Simulation summary

bare Mo(110) versus bare amorphous Al2O3, initial uptake of MoF6 with no inhibitor, precursor at 10 Pa by transition-state theory on rev-vdW-DF2//r²SCAN+rVV10 (no better than guessing on published processes) (remark: this method missed its lab check on sticking probabilities; first steps on ideal surfaces, not a film's selectivity; one patch of a glass that a learned potential made; this approach missed its lab check on selectivity; uptake on Mo(110) may be too high; uptake on bare Al2O3 may be too high) -> log10 of the uptake rate on Mo(110) over that on bare Al2O3 (250 °C) 0.0, log10 of the uptake rate on Mo(110) over that on bare Al2O3 (400 °C) 0.0, log10 of the uptake rate on Mo(110) over that on bare Al2O3 (550 °C) 0.2